{"formula": "reaction Rh(C2H4)2(Cp)* → Rh(C2H4)2* + (Cp)* on Rh(111) precovered with 1.9 (Cp) per nm²", "case": "periodic surface cell of 1.57 square nanometres", "xc": "harmonic transition-state theory on optB88-vdW//rev-vdW-DF2", "remark": "the same calculation in rev-vdW-DF2 missed its lab check on clean surfaces' barriers; only an estimate, as no saddle converged; may be too fast, as any rise to the separated fragments isn't counted", "log₁₀ of the forward rate constant k_f (s⁻¹) at 200 °C": 4.8, "log₁₀ of the forward rate constant k_f (s⁻¹) at 300 °C": 6.2, "log₁₀ of the forward rate constant k_f (s⁻¹) at 400 °C": 7.2}
{"formula": "reaction MoO2(acac)2* → MoO2(acac)* + acac* on Mo(321) precovered with 5.4 CO per nm²", "case": "1.67 nm² cell, acac: acetylacetonate", "xc": "harmonic transition-state theory on RPBE//rev-vdW-DF2", "remark": "the surface itself rearranges; the layer rearranges into a higher form than its reference, and a lower one may exist; DFT didn't follow the whole path; may be too fast, as any rise to the separated fragments isn't counted", "log₁₀ of the forward rate constant k_f (s⁻¹) at 200 °C": 3.5, "log₁₀ of the forward rate constant k_f (s⁻¹) at 300 °C": 5.2, "log₁₀ of the forward rate constant k_f (s⁻¹) at 400 °C": 6.4, "log10 of the reactive sticking coefficient at 300 °C, neglecting site blocking by the layer": -6.7}
{"formula": "elementary step AlH3(N(CH3)3)(ads) → AlH3(ads) + N(CH3)3(ads) on Ru(0001) bearing an Al precoverage of 13.8 nm⁻²", "case": "periodic surface cell of 1.02 square nanometres", "xc": "harmonic transition-state theory on optB88-vdW//rev-vdW-DF2", "remark": "the same calculation in rev-vdW-DF2 missed its lab check on clean surfaces' barriers; an adsorbed state may be short-lived; the surface itself rearranges; no saddle, as the path falls straight to the products; may be too fast, as any rise to the separated fragments isn't counted", "log₁₀ of the forward rate constant k_f (s⁻¹) at 200 °C": 9.7, "log₁₀ of the forward rate constant k_f (s⁻¹) at 300 °C": 10.2, "log₁₀ of the forward rate constant k_f (s⁻¹) at 400 °C": 10.5}
{"formula": "reaction Ir(EtCp)(CO)2* → Ir(CO)2* + (EtCp)* on Ir(111) precovered with 5.6 CO per nm²", "case": "periodic surface cell of 1.61 square nanometres", "xc": "harmonic transition-state theory on r²SCAN+rVV10//rev-vdW-DF2", "remark": "the same calculation in rev-vdW-DF2 missed its lab check on clean surfaces' barriers; may be too fast, as any rise to the separated fragments isn't counted", "log₁₀ of the forward rate constant k_f (s⁻¹) at 200 °C": 11.7, "log₁₀ of the forward rate constant k_f (s⁻¹) at 300 °C": 12.0, "log₁₀ of the forward rate constant k_f (s⁻¹) at 400 °C": 12.2}
{"formula": "reaction Zr(CH3CH(CH2)CH3)Cl3* + H* → ZrCl3* + CH3CH(CH3)CH3* on Al-terminated D023-ZrAl3(110)", "xc": "harmonic transition-state theory on optB88-vdW//rev-vdW-DF2", "remark": "the same calculation in rev-vdW-DF2 missed its lab check on barriers", "log10 of the forward rate coefficient in s⁻¹ per surface site at 200 °C, for unit coverages of the reactants": 5.2, "log10 of the forward rate coefficient in s⁻¹ per surface site at 300 °C, for unit coverages of the reactants": 6.6, "log10 of the forward rate coefficient in s⁻¹ per surface site at 400 °C, for unit coverages of the reactants": 7.7, "log10 of the reverse rate constant in s⁻¹ at 300 °C, per site at unit coverages": 7.0}